## Al₂Ge₂O₇ (C2/c), (001) face, 4.6 Å slab
PBE results
remark: doubtful: it includes the strain energy of another functional's geometry
surface energy γ: 1.34 J/m^2

## Au, slab cut parallel to the (111) plane, thickness ≈ 12 Å, Pt substituted for the outermost Au
PBEsol results
remark: doubtful
electronic density of states near the Fermi level (within about 0.2 eV): 0.559 states/eV per atom

## SrFe₂As₂ (I4/mmm), Vac(Fe)⁰, vs. pure elements, 25 atoms/cell
PET-OMat-S (machine-learned potential) results
E_form: 0.24 eV

## Co₂PtNi₂ (R3m)
r²SCAN results
magnetic moment per atom: 1.10 μB/atom

## 2H-WTe₂, 2D sheet, 1-layer slab
r²SCAN results
remark: doubtful: it includes the strain energy of another functional's geometry
E_f: -0.06 eV atom⁻¹

## YInSc₂N₄ (Pmm2)
WC results
electron effective mass: 0.26 m₀

## w-BN (P6₃mc)
PBEsol results
calculated maximum gap around the Fermi energy: 4.949 eV
calculated gap between the highest occupied and lowest unoccupied levels: 4.949 eV
measured: BN (hexagonal, P63/mmc): band gap 5.8 eV (direct)

## InGaAsP (Pmm2), neutral Ga vacancy (site 2 of 3), 24-atom cell, from the pure elements
r²SCAN results
E_form: 4.29 eV

## SnGe₃Si₈ (P1)
PET-OMat-S (machine-learned potential) results
shear modulus (VRH average): 50.37 GPa
Young's modulus E in the Hill approximation: 123.1 GPa
maximum zone-centre phonon frequency ω_max of the modelled cell: 494.2 cm-1
energy of mixing ΔE_mix (reference states: GeSi₂ and SnSi₂, both in space group C2/m): 7.735 meV/atom
Hill-averaged Poisson ratio: 0.222
empirical-model Hv: 7.606 GPa

## Sn₃SiC₄ (P4̄3m)
PBE results
empirical-model Hv: 15.08 GPa
polycrystalline longitudinal sound velocity: 6.722 km s⁻¹
polycrystalline transverse sound velocity: 4.048 km s⁻¹
Debye temperature from elastic wave velocities: 543.8 K

## Hf₄CN (Cmmm), (100) face, 15.2 Å slab
PBEsol results
vacuum work function: 3.15 eV

## H2CrO2 (Cmc21), sheet, 2 layers
r²SCAN+rVV10 results
remark: not the ground state
magnetic moment per atom: 0.80 μB/atom